Calculated properties

Q: What does DD-r2SCANH give for thortveitite (Sc2Si2O7) [C2/m, #12]?
A: The lowest direct band-to-band transition energy minus band gap in DD-r2SCANH is 0.20 eV.

Task: estimate the r2SCAN+U result for K2AgMnBr6 [P21/c].
Answer: net magnetization 0.40 μ_B/atom

Task: estimate the r²SCAN result for AlAcO3 [Pm-3m].
Answer: net magnetization 0.00 μ_B/atom

Q: What does PBE0 give for BaHfF6 [Cmme, #67]?
A: The calculated smallest direct band-gap energy Eg,dir is 10.27 eV, the calculated Eg (with SOC) is 10.17 eV, the density is 5.93 g/cm³ and the formation energy ΔEcp relative to the most competing phases is -4 meV atom⁻¹.

Task: estimate the r²SCAN result for Tl2MnSiSe4 [I-42m, #121].
Answer: density 6.26 g/cm³, formation energy ΔEcp relative to the most competing phases 5 meV atom⁻¹ and cohesive energy of the solid 3.43 eV/atom

Q: What does r²SCAN give for Gd2MgSn2 [P4/mbm] (element: H)?
A: The average binding energy Eb of the hydrogen filling the structure is 0.35 eV.

Q: What does r2SCAN+rVV10 give for CrV3O4 [Fmm2, #42]?
A: The density is 5.72 g/cm³, the formation energy ΔEcp relative to the most competing phases is 151 meV atom⁻¹ and the cohesive energy of the solid is 5.86 eV/atom.

Q: What does r²SCAN give for Sc16Ge7Si6 [P2/m, #10]?
A: The E_f is -0.71 eV/atom.

Q: What does r2SCAN+rVV10 give for Mn4As2Te [R3m, #160]?
A: The density is 5.57 g/cm³ and the cohesive energy of the solid is 3.62 eV/atom.

Task: estimate the r2SCAN+U result for AgNiF3 [R-3, #148].
Answer: density 5.52 g/cm³ and formation energy ΔEcp relative to the most competing phases 32 meV atom⁻¹

Task: estimate the HSE06 result for MnPtF6 [R-3, #148].
Answer: calculated smallest direct band-gap energy Eg,dir 3.78 eV and density 5.29 g/cm³
Experiment gives it a density of 5.64 g/cm³ (LiSbF6 type, powder).

Task: estimate the r²SCAN result for Sc4Fe2Si3B [Cm, #8].
Answer: net magnetization 0.02 μ_B/atom

Q: What does r2SCAN+rVV10 give for BeSbF5 [P21/c, #14]?
A: The mean atomic volume is 13.8 Å³/atom.

Q: What does PBE give for Pr2RhGe2 [C2/m, #12]?
A: The mean atomic volume is 23.1 Å³/atom.

Q: What does r2SCAN+U give for Fe2V2O5F3 [Pm]?
A: The net magnetization is 0.00 μ_B/atom.

Q: What does PBE give for Y2O3 [R-3c, #167]?
A: The calculated smallest direct band-gap energy Eg,dir is 4.62 eV.
In the lab, Y2O3 (Ia-3) shows a band gap of 5.7 eV.

Q: What does PBE give for Mg3Nb6O11 [P-3m1] (no spin)?
A: The E_f is -2.43 eV/atom.

Q: What does r2SCAN+rVV10 give for CrS [Fm-3m]?
A: The maximum local moment m_max is 3.44 Bohr magnetons, the Js is 0.00 T, the magnitude of the spin polarization at the Fermi level is 0.0 % and the energetic preference for ferromagnetism over the lowest-lying alternative ordering is -77 meV per magnetic atom.
Experiment gives CrS (monoclinic, C2/c) an ordered moment of 3.4 μB (for Cr, neutron diffraction).

Task: estimate the r²SCAN result for KSrAs [P-62m].
Answer: E_f -0.84 eV/atom

Task: estimate the r²SCAN result for Li3Cu2Ag4Ga3 [I4/mmm, #139].
Answer: calculated electronic band gap 0.00 eV

Task: estimate the r²SCAN result for LiLaMnGe2 [I-4m2, #119].
Answer: E_f -0.66 eV/atom

Task: estimate the r2SCAN+rVV10 result for AgHgSbSe2S [Cmc21].
Answer: mean atomic volume 25.9 Å³/atom

Task: estimate the r²SCAN result for Li4ZnN2 [Immm, #71] (spin polarisation off).
Answer: E_f -0.44 eV/atom

Q: What does r²SCAN give for Rb3KBr4 [Pm-3m, #221]?
A: The mean atomic volume is 40.3 Å³/atom.